An O atom (bonded to 2 In and 1 Zn; 3.59 Å from the defect) at an O vacancy holding one H (charge +1; as H on metal; the missing O was bonded to 2 Ga and 1 Zn; nearest metals Ga at 1.8 Å, Ga at 2.1 Å, Zn at 2.7 Å, In at 3.6 Å and In at 3.9 Å) in low-density amorphous structure of InGaZnO₄ at 5.24 grams per cubic centimetre was studied in r2SCAN (remark: not checked against measurements; a learned potential made the glass; without the cell's charged background, about 0.2 eV higher per unit of positive charge; with the core hole its sign may differ), where its O 1s BE shift (initial state only) vs. mean O BE of the defect-free film equals -0.08 eV and its O 1s binding energy shift in the initial-state approximation, relative to the same atom without the defect equals 0.54 eV.